LDA on r²SCAN+rVV10 geometries run on a shorted capacitor of polar (Pca21) Hf0.5Zr0.5O2 (111) between Rh(111) electrodes, 6 cation planes thick, ordered alloy, fcc Rh strained to fit the film, abrupt single-domain model, polarization counted from cubic fluorite, with 1/2 N added for each outermost cation at its top interface, polarized toward the top interface (remark: not checked against measurements; includes any change in the interface's reconstruction) finished: energy relative to the stoichiometric interface (N2 reference at 0 K, uncorrected) = -0.65 eV per N added
LDA on r²SCAN+rVV10 geometries run on a shorted capacitor of wurtzite AlN (0001) between Ti-ended TiN(111) electrodes, 8 cation planes thick, rock-salt TiN strained to fit the film, abrupt single-domain model, with 2/3 N added for each outermost cation at its top interface, polarized away from the top interface (remark: not checked against measurements; an electrode reconstructed; includes any change in the interface's reconstruction) finished: energy relative to the stoichiometric interface (N2 reference at 0 K, uncorrected) = 0.06 eV per N added